## Rb2MoOBr5 (I4mm)
HSE results
formation energy from the elements: -1.48 eV/atom

## Ba4AsSe2I (P2/m)
MS2 results
remark: doubtful: it includes the strain energy of another functional's geometry
formation energy from the elements: -1.86 eV/atom